First-principles data

| compound | case | method | length of the O–H bond to the most positive H atom [angstrom] | ZPVE [kJ/mol] | number of atoms directly bonded to the germanium atom |
|---|---|---|---|---|---|
| [Ge(C3H4O3)(OH)4]2- (solvent: water) | octahedral, singlet, ligand bound by 1 alcohol O and 1 carboxyl O; ligand, in any protonation state: L-lactate | B3LYP-D4/C-PCM with no outer waters | 0.968 | 329.1 | 6 |